Computed values

- TiS in P63/mmc, Bi(Ti) center, 1 in 18: r2SCAN energy of substitution 5.89 eV
- Hf2Ti6C5 in Cm, Ta(Hf) center (4-fold site), 1 in 4: SevenNet-l3i5 (machine-learned potential) energy of substitution 0.19 eV